We ran optB88-vdW on rev-vdW-DF2 geometries on an ordered monolayer of the phosphonic acid C11H25O4P (R-PO(OH)2 → RPO3H* + ½ H2, R = 11-hydroxyundecyl) on clean Rh(111) (4.02 molecules/nm², 1 per cell) (remark: this kind of calculation missed its lab check; such changes were mostly too negative; noisy by about 0.05 eV) and found that its change in work function after coating (Δφ) is -1.60 eV.

We ran rev-vdW-DF2 on an ordered monolayer of the amine C10H6F17N (R-NH2 → RNH2*, R = 1H,1H,2H,2H-perfluorodecyl) on clean RuAl(110) surface (2.66 molecules/nm², 1 per cell) (remark: this kind of calculation missed its lab check; r2SCAN+rVV10's magnetism here may be an artefact; such changes were mostly too negative) and found that its change in work function after coating (Δφ) is -1.06 eV.